Calculated properties

Task: estimate the HSE06 result for Zn2PbTe4 [I-42m] (on the lattice of Zn2GeTe4).
Answer: computed energy gap 0.0 eV

Q: What does GFN1-xTB (tight binding) give for NbMo3SSe7 [P3m1]?
A: The computed energy gap is 0.0 eV.